Computed values

Task: estimate the r2SCAN result for the B20 CoSi(001) / TaN(111) / B20 CoSi(001) trilayer whose rock-salt TaN spacer is 7 atomic planes thick and N-terminated (listed from the bottom up, matched at 5:12:5 surface cells, strained by up to 2.7%, each crystal's close-packed rows turned from the last one's by 7° then 7°) (remark: an idealized interface; a layer is distorted or partly rebuilt).
Answer: interlayer distance between the lower CoSi and TaN 2.78 angstrom, closest Si-Ta approach between the lower CoSi and the TaN 2.56 angstrom and closest Co-N approach between the lower CoSi and the TaN 2.05 angstrom